Simulation summary

When Al<sub>3</sub>As<sub>6</sub>Ga<sub>2</sub>In [P31m] is calculated with r2SCAN+D3(BJ), the formation energy is -0.50 eV atom⁻¹. When HfZrNbN3 [P-3m1] is calculated with revPBE (remark: doubtful: it includes the strain energy of another functional's geometry), the formation energy is -1.31 eV atom⁻¹. When Au<sub>5</sub>Li<sub>3</sub> [P3m1] is calculated with PET-OMat-S (machine-learned potential), the formation energy is -0.23 eV atom⁻¹. We ran PBEsol+D3 on CdMgS<sub>3</sub>Zn [P3m1] and found that its formation energy is -1.00 eV atom⁻¹. We ran PBEsol on MgSnSb2 [R3m] and found that its formation energy is -0.06 eV atom⁻¹. When Ag<sub>2</sub>Au<sub>2</sub>OSe [Amm2] is calculated with SevenNet-0 (machine-learned potential), the formation energy is 0.02 eV atom⁻¹. We ran PBE+D3(BJ) on In3B5N8 [P3m1] and found that its formation energy is 0.19 eV atom⁻¹. When KCuCl2 [P4/mmm] is calculated with PBE, the formation energy is -0.92 eV atom⁻¹. We ran LDA on Cu<sub>2</sub>Sc [I4<sub>1</sub>/amd] (remark: doubtful: it includes the strain energy of another functional's geometry) and found that its formation energy is -0.12 eV atom⁻¹. We ran SevenNet-l3i5 (machine-learned potential) on AlO<sub>6</sub>Sr<sub>2</sub>Ta [R-3] and found that its formation energy is -3.07 eV atom⁻¹. We ran PBE+U on Co<sub>4</sub>CrO<sub>7</sub>Sr [Cmc2<sub>1</sub>] and found that its formation energy is -1.76 eV atom⁻¹. When MoN<sub>2</sub>Nb [P-3m1] is calculated with PW91 (remark: doubtful: it includes the strain energy of another functional's geometry), the formation energy is -0.75 eV atom⁻¹. When CaCl<sub>5</sub>Ni [C2/c] is calculated with PBE (remark: doubtful: it includes the strain energy of another functional's geometry), the formation energy is -1.21 eV atom⁻¹. We ran LDA on Ga<sub>2</sub>Ge<sub>3</sub>S<sub>6</sub> [R3m] and found that its formation energy is -0.56 eV atom⁻¹. We ran r2SCAN+D3(BJ) on MgO<sub>3</sub>Sn [C2/m] (remark: doubtful: it includes the strain energy of another functional's geometry) and found that its formation energy is -2.35 eV atom⁻¹. We ran PBEsol on ScSbGe2Te2 [P4mm] and found that its formation energy is -0.36 eV atom⁻¹. We ran PW91 on Nb<sub>2</sub>Ru<sub>3</sub>Ta [P4/mmm] (remark: doubtful: it includes the strain energy of another functional's geometry) and found that its formation energy is -0.25 eV atom⁻¹. We ran PBE on Sn5SeTe4 [I4/mmm] (remark: doubtful: it includes the strain energy of another functional's geometry) and found that its formation energy is -0.29 eV atom⁻¹. We ran PBEsol on BaCa [Pm-3m] and found that its formation energy is 0.03 eV atom⁻¹. We ran PBEsol on Si<sub>4</sub>TaWZr<sub>2</sub> [Pm] (remark: doubtful: it includes the strain energy of another functional's geometry) and found that its formation energy is -0.59 eV atom⁻¹. We ran MACE-MPA-0 (machine-learned potential) on Ag<sub>2</sub>As<sub>2</sub>Sr [I4/mmm] and found that its formation energy is -0.47 eV atom⁻¹. We ran PET-OMAD-S (machine-learned potential) on MoN<sub>3</sub>W<sub>2</sub> [Imm2] (Imm2-ordered, unlike-pair fraction 50%) and found that its formation energy is -0.38 eV atom⁻¹. We ran r2SCAN on F<sub>6</sub>FeLiNa<sub>2</sub> [P-3m1] (remark: doubtful: it includes the strain energy of another functional's geometry) and found that its formation energy is -2.78 eV atom⁻¹. When Ge<sub>2</sub>SiSn<sub>3</sub> [P3m1] is calculated with PET-OMat-S (machine-learned potential), the formation energy is 0.11 eV atom⁻¹.